DFT results

Formula	Symmetry	Case	Functional	Remark	Result
Al2Sc	Fd-3m	free-standing 2.84 nm thick (111) film, 25 atomic layers, both faces Al-terminated and cut 1.64 Å above the next Sc layer	RPBE on rescaled r2SCAN geometries	not checked against measurements	excess energy over the bulk crystal (0 K, surplus atoms referred to Al metal) 0.067 eV/atom; excess energy per nominal surface area (0 K, surplus atoms referred to Al metal) 0.83 J/m²
CH3OH* → CH2OH* + H* on acac-precovered Ru(0001) (2.5 acac/nm²)	-	1.59 nm² cell, acac: acetylacetonate	optB88-vdW//rev-vdW-DF2	the same calculation in rev-vdW-DF2 missed its lab check on clean surfaces' barriers; the barrier may be too high, as the path starts above the reactants' lowest state; the clean surface's cell may differ in width	energy of the transition state less that on the clean surface, both relative to the gas 0.18 eV
amorphous In-Ga oxide (In:Ga = 2:1)	-	O atom (neighbours Ga at 1.82 Å (which has 4 O), Ga at 1.93 Å (5 O), In at 2.09 Å (6 O); 2.7 Å from the defect) at an O vacancy holding one H (charge -1; as H on metal; the missing O was bonded to 1 In and 2 Ga; nearest metals Ga at 1.7 Å, Ga at 1.9 Å, In at 1.9 Å, In at 3.2 Å and In at 3.3 Å)	LAK on r2SCAN geometries	such values missed their lab check; a learned potential made the glass; it may ionize in a larger cell; metals trap two of the electrons, and in HSE06 such forms are almost never as stable as charge +1	quadrupole coupling C_Q of ¹⁷O 5.10 MHz; field-gradient asymmetry η 0.18
germanium (Ge)	Fd-3m, #227	copper impurity on a germanium site at a pure-edge Lomer dislocation, Burgers vector 1/2⟨110⟩, line along ⟨110⟩, glide plane (001), core structure: 5/7 ring, one defect per 16.1 Å of line	HSE06 on r2SCAN geometries	not checked against measurements; an electronic state is unsure; the crystal between the cell's cores is strongly sheared	most stable charge state (at the core, Fermi level 12% of the way up the gap) -1 e; most stable charge state (in the bulk, Fermi level 12% of the way up the gap) 0.00 e; transition level above the bulk valence band (+1/0, in the bulk) 0.02 eV; transition level above the bulk valence band (0/-1, in the bulk) 0.10 eV; transition level above the bulk valence band (-1/-2, in the bulk) 0.36 eV; transition level above the bulk valence band (-2/-3, in the bulk) 0.55 eV
monoclinic zirconia	-	Cl_O-Ca_Zr complex, charge 0, spin 1/2, on the O site with 3 Zr at a mean 2.09 Å, about C1 symmetry, nucleus: Zr with 7 O at 2.07 to 2.29 Å and 1 Cl at 2.87 Å, 2.13 Å from the atom with the most spin	PBEsol on HSE06 geometries	this charge is never the stable one; the isotropic part lacks core polarization	axial ⁹¹Zr hyperfine coupling b (A∥ = a + 2b) -0.29 MHz
a Ge dangling bond (backed by three Ge) near the interface of Al2O3 on Ge(001)	-	0.7 Å into the Ge from interface 1, the upper (001) face of Ge against Al2O3, total charge 0, reaction: Ge-H → bare Ge + H on a nearby anion	HISS + transition-state theory with a kT/h prefactor	one path at one site in one model; not checked against measurements	log10 of the zero-point-corrected reverse rate per second (at 125 °C) -2.5; log10 of the zero-point-corrected reverse rate per second (at 400 °C) 4.0
wurtzite AlN	P63mc	Zn on Al's site next to a vacancy of N, net spin 1 μB at charge +1 and 0 μB at charge 0	r2SCAN	-	mass-weighted displacement ΔQ between the charge states (+1/0) 2.94 amu^½ Å; largest displacement of an atom between the charge states (+1/0) 0.30 Å
the reaction SiH3CH3* → CH3* + SiH3* on Si-terminated TaSi2(10-12) precovered with 6.5 I per nm²	-	1.53 nm² cell	RPBE//rev-vdW-DF2	not checked against measurements; the surface itself rearranges; an adsorbed state may be short-lived; the layer rearranges into a higher form than its reference, and a lower one may exist; the search may have missed a lower arrangement of the layer	reaction energy (each species adsorbed separately) 2.48 eV